First-principles data

Q: What does PET-OMAD-S (machine-learned potential) give for Mg15Rh3Cu2Hg (C2/m)?
A: The highest zone-centre vibration of the computed cell is 332.5 cm⁻¹ and the energy of mixing from Mg5RhCu and Mg5RhHg in the P4/mmm structure is 0.679 meV/atom.

Q: What does DFT (r2SCAN) give for AlGa3Si2O10 (Cm)?
A: The highest zone-centre vibration of the computed cell is 949.5 cm⁻¹ and the energy of mixing from Al2SiO5 and Ga2SiO5 in the Cmcm structure is 4.632 meV/atom.

Task: estimate the PET-MAD-S 1.6 (machine-learned potential) result for Ag3Hg2In3Te6Se2 (P1).
Answer: highest zone-centre vibration of the computed cell 188.9 cm⁻¹ and energy of mixing from Ag3Hg2In3Te8 and Ag3Hg2In3Se8 in the P-4 structure 6.973 meV/atom

Task: estimate the PET-OMAD-S (machine-learned potential) result for ZnCd3Ta2N6 (C2/m).
Answer: highest zone-centre vibration of the computed cell 671.3 cm⁻¹

Q: What does PET-OMat-S (machine-learned potential) give for SrCaAg4Ge2S8 (P222)?
A: The highest zone-centre vibration of the computed cell is 373.1 cm⁻¹ and the energy of mixing from SrAg2GeS4 and CaAg2GeS4 in the I222 structure is 3.650 meV/atom.

Q: What does MACE-MPA-0 (machine-learned potential) give for Li7Mg5Ni4Ag2 (Cm)?
A: The highest zone-centre vibration of the computed cell is 396.4 cm⁻¹ and the energy of mixing from Mg6Ni2Ag and Li6Ni2Ag in the P-3m1 structure is -17.86 meV/atom.

Q: What does DFT (PBEsol) give for LaY3Lu2N6 (C2)?
A: The highest zone-centre vibration of the computed cell is 559.6 cm⁻¹.

Q: What does PET-OMat-S (machine-learned potential) give for Ga8As5N3 (I4/mmm)?
A: The highest zone-centre vibration of the computed cell is 447.5 cm⁻¹.

Q: What does PET-MAD-S 1.6 (machine-learned potential) give for CuAu3InSb (R3m)?
A: The highest zone-centre vibration of the computed cell is 218.3 cm⁻¹.

Task: estimate the SevenNet-l3i5 (machine-learned potential) result for BaCa3Zr2Ti2O12 (R3m).
Answer: highest zone-centre vibration of the computed cell 860.7 cm⁻¹

Q: What does SevenNet-0 (machine-learned potential) give for InAlSeS (Cm)?
A: The highest zone-centre vibration of the computed cell is 444.9 cm⁻¹.

Task: estimate the PET-OMat-S (machine-learned potential) result for PbCd2Sn2Te5 (Cm).
Answer: highest zone-centre vibration of the computed cell 108.3 cm⁻¹

Q: What does PET-MAD-S 1.6+D3(BJ) (machine-learned potential) give for HfZrW4O16 (C2/m) (remark: doubtful: it relaxed to a cell whose proportions differ from the given one's by over 8%)?
A: The highest zone-centre vibration of the computed cell is 1026 cm⁻¹ and the energy of mixing from ZrW2O8 and HfW2O8 in the C2/m structure is -0.013 meV/atom.

Task: estimate the PET-MAD-S 1.6 (machine-learned potential) result for YLuCl3F3 (Fmm2).
Answer: highest zone-centre vibration of the computed cell 548.2 cm⁻¹

Q: What does MACE-MPA-0 (machine-learned potential) give for La3LuO6 (Cm)?
A: The highest zone-centre vibration of the computed cell is 513.5 cm⁻¹.

Task: estimate the MACE-MPA-0 (machine-learned potential) result for NaAgBaFeV2O8 (P3m1).
Answer: highest zone-centre vibration of the computed cell 873.0 cm⁻¹